Crystal  Space group  Theory  Remark  Log moment slope with log volume  Hydrostatic bulk modulus [GPa]
Sc₃P₂  Pnma, No. 62  r²SCAN  -  -1.21  99.3
Co7Pd  P-6m2  r²SCAN  -  0.43  218
CrPt₆In  P4/mmm, No. 123  r²SCAN  -  0.96  227
Ni₅GaSi  P4/mmm, No. 123  r²SCAN  -  3.02  196
Ti₄NbPd₃  P4/mmm, No. 123  r²SCAN  -  5.15  149
CrFeNi6  P4/mmm  r²SCAN  -  1.16  193
NiMnTe₃  R-3, No. 148  r²SCAN  -  0.94  50.3
NiPd3Cu4  P4/mmm  r²SCAN  -  2.86  174
Ho₅Co₂Bi  I4/mcm, No. 140  r²SCAN  4f moments left out  2.61  57.0
Sr₃Ni₂Zn₂As₄  P-3m1, No. 164  r²SCAN  -  1.02  67.8
Co2ZnSi  Fm-3m  r²SCAN  -  2.76  211
NiIr₄  I4/m, No. 87  r²SCAN  -  4.23  337
ordered LaFeGe₀.₅Si₀.₅  P4mm, No. 99  r²SCAN  -  0.60  65.8
La3YMg  C2/m  r²SCAN  -  1.94  28.8
CrTi₆S₁₂  C2/m, No. 12  r²SCAN  -  0.77  48.2
Fe₂Co₂Ge  R-3m, No. 166  r²SCAN  -  0.57  186
ScCoNiAl  F-43m, No. 216  r²SCAN  -  1.48  132
Tb2Mn12P7  P-6  r²SCAN  4f moments left out  1.26  89.0
RuIr3O8  Immm  r²SCAN  -  8.10  283
Ba5Sr  Cmmm  r²SCAN  -  0.61  8.8
LaCo2Zn3  Pmma  r²SCAN  -  1.22  87.0
Sr₃CrSbO₇  I4mm, No. 107  r2SCAN+U  -  0.18  131
ScZrCuZn  F-43m  r²SCAN  -  0.20  102
Ni₂InO₄  Fd-3m, No. 227  r2SCAN+U  -  0.60  180